First-principles data

(10-10)-oriented trigonal WTaN surface in No. 157, 4.5 Å film; HSE; work function: 3.90 eV
NbMoRuC in P-6m2, (11-20) surface, 6.0 Å film; GGA-PBEsol; work function: 4.14 eV
(101)-oriented tetragonal ZnW4Ta5 surface in No. 123, 12.7 Å film; HISS; work function: 3.94 eV
SrCu2As2 in P4/nmm, (100) surface, 10.6 Å film; HSE; work function: 4.03 eV
(010)-oriented orthorhombic PtNbSi surface in No. 62, 5.7 Å film; HSE; work function: 4.56 eV
(100)-oriented orthorhombic Ni5Mo surface in No. 65, 3.6 Å film; HSE; work function: 4.91 eV
AuAg in Pmma, (100) surface, 11.9 Å film; AM05; work function: 4.89 eV
(001)-oriented orthorhombic Co3FeGe surface in No. 63, 4.0 Å film; MS-B86bl; work function: 4.37 eV
(100)-oriented tetragonal FeScSi surface in No. 139, 5.8 Å film; HISS (remark: doubtful); work function: 4.12 eV
(110)-oriented tetragonal RhRuZr4 surface in No. 123, 6.9 Å film; GGA-PBEsol; work function: 3.84 eV
Sc6SiSe5, (010) film, about 12 Å thick ({110} on the underlying cubic axes), with Al for the outermost Sc; HSE; work function: 4.54 eV
(10-10)-oriented trigonal ZrSc2N3 surface in No. 164, 11.0 Å film; MS1; work function: 3.92 eV
(010)-oriented monoclinic YLa5As6 surface in No. 12, 6.4 Å film; GGA-PBEsol; work function: 3.30 eV
(100)-oriented monoclinic AgPd8Te2 surface in No. 12, 13.8 Å film; r2SCAN-L; work function: 4.64 eV
(100)-oriented monoclinic SnAuPd4 surface in No. 12, 4.2 Å film; r²SCAN; work function: 4.52 eV
(100)-oriented monoclinic Ti4CO5 surface in No. 12, 6.1 Å film; GGA-PBEsol; work function: 3.28 eV
(100)-oriented tetragonal GaRh2YSi surface in No. 129, 4.1 Å film; r2SCAN+SOC; work function: 4.15 eV
(111)-oriented L12 PdCo3 surface, 4.1 Å film; PBEsol+SOC; work function: 5.10 eV
(010)-oriented orthorhombic Pt2Y7Se2 surface in No. 44, 7.5 Å film; GGA-PBEsol; work function: 3.61 eV
(11-20)-oriented rhombohedral W2Zr2C3 surface in No. 166, 6.3 Å film; r²SCAN; work function: 3.37 eV
(100)-oriented monoclinic Ru2Si surface in No. 12, 4.9 Å film; MGGAC; work function: 4.11 eV
(010)-oriented orthorhombic InAg2Mg8 surface in No. 44, 21.3 Å film; v2-sregTM; work function: 3.80 eV
(110)-oriented cubic BiInAg surface in No. 216, 7.2 Å film; HSE; work function: 4.38 eV
(100)-oriented tetragonal Al2Ga2Mg surface in No. 139, 4.1 Å film; PBEsol+D3(BJ); work function: 4.16 eV